First-principles data

| compound | symmetry | system | method | remark | result |
|---|---|---|---|---|---|
| Ni4Bi3AsP4 | P1, #1 | - | DFT (r2SCAN) | doubtful: it includes the strain energy of another functional's geometry | ΔH_mix relative to NiAsP (Pca21) and NiBiP (Pca21) 36.60 meV per atom |
| IrCo2NiSi4 | Pm | Cu substituting for Co (site 1 of 2), 1 in 8 | DFT (r2SCAN) | - | D(E) averaged from about 0.4 eV below to about 0.4 eV above E_F 0.279 states/eV per atom |
| Si7C5Ge2 | P1, #1 | neutral point defect V_Si (site 7 of 7), relative to the pure elements, supercell of 28 atoms | PET-OMat-S (machine-learned potential) | - | defect formation enthalpy ΔH_f 0.59 eV |
| ordered BaSi1.5Ge0.5 (010) surface | Imm2, #44 | 9.4 Å slab | DFT-PBEsol | - | WF 2.87 eV |
| ZnZrO3 (11-20) surface | R3c, #161 | 5.3 Å slab | DFT-PBEsol | - | E_surf 1.28 J/m^2 |
| HfNbN2 | P-3m1 | - | vdW-DF2 | - | D(E) averaged from about 0.4 eV below to about 0.4 eV above E_F 0.268 states/eV per atom |
| PdPtS2 (100) surface | P2/m, #10 | 9.2 Å slab | DFT-PBEsol | doubtful: it includes the strain energy of another functional's geometry | E_surf 0.72 J/m^2 |
| Mo3Sb7 | Im-3m, #229 | - | DFT-PBEsol | - | D(E) averaged from about 0.4 eV below to about 0.4 eV above E_F 0.839 states/eV per atom |
| LiCd | P-6m2 | Mg substituting for Cd, 1 in 18 | DFT-PBE | - | cell parameter a 3.100 Å; c lattice constant 4.792 Å; avg. dopant–NN distance (12 neighbors) 3.064 Å; atomic volume change ΔΩ/Ω_0 -0.147 % |
| Mg2SnGeO4 | Pm, #6 | - | PBE+D3(BJ) | doubtful | conduction-band effective mass 0.56 m0 |
| MnTe2 | Pa-3, #205 | point defect Bi_Te, Bi doping level: 6.25% | DFT-PBE | - | D(E) averaged from about 0.4 eV below to about 0.4 eV above E_F 0.702 states/eV per atom; spin polarization near E_F -17.65 %; total magnetization of the cell 26.46 μ_B; maximum spin magnetic moment on a single atom 3.616 μ_B |
| SnCd2Se2Te (11-20) surface | P-3m1, #164 | 8.3 Å slab | DFT (LDA) | doubtful: it includes the strain energy of another functional's geometry | E_surf 0.48 J/m^2 |
| In3Ga2P5 | I-4m2 | - | r²SCAN+rVV10 | - | bulk elastic modulus 77 GPa |
| Ti4PdPt3Sn4 | P-43m | - | DFT (r2SCAN) | - | formation energy -0.87 eV atom⁻¹ |
| SnZnSe2 | R3m, #160 | isolated sheet, 2 ML | PBE+D3(BJ) | - | hole effective mass (harmonic mean over directions) 0.229 m0 |
| Na2Sr2CS | P-6 | As substituting for S (site 2 of 3), 1 in 6 | PBE+D3(BJ) | - | maximum spin magnetic moment on a single atom 0.281 μ_B |